First-principles data

r2SCAN run on TaMn₂S₆ in C2/m, two-dimensional crystal, 1 layer (remark: doubtful: it includes the strain energy of another functional's geometry) finished: ΔHf = -0.91 eV atom⁻¹
HISS run on half-Heusler TiNiSb, (110)-oriented surface, 10.4 Å film (remark: doubtful: it includes the strain energy of another functional's geometry) finished: surface energy γ = 1.26 J/m²
r2SCAN run on ordered Sn₀.₅Ge₀.₂₅Si₀.₂₅ in I4̄2d, neutral germanium vacancy, 32-atom cell finished: computed energy separation between the highest filled and lowest empty states = 0.000 eV
HISS run on Li5NBr2 in Immm, (010) surface, 12.0 Å film finished: computed band gap Eg = 2.50 eV
PBEsol run on Rb₂OsCl₄Br₂ in I4/mmm, (101)-oriented surface, 11.6 Å film finished: density of states within about 0.2 eV of the Fermi energy = 0.637 states/eV per atom, spin polarization ratio near the Fermi energy = -99.79 %, largest single-site spin moment (m_max) = 1.306 μ_B
PBEsol run on ScPt₆In in P4/mmm, cadmium dopant on an indium site, 1 in 4 finished: density of states within about 0.4 eV of the Fermi energy = 0.635 states/eV per atom
PBEsol run on CoAl₅ in I4/mcm, neutral native cobalt interstitial, 24-atom cell finished: density of states within about 0.4 eV of the Fermi energy = 0.371 states/eV per atom
OFR2 run on CeAl₂Ge₂ in P3̄m1 finished: computed band gap Eg = 0.00 eV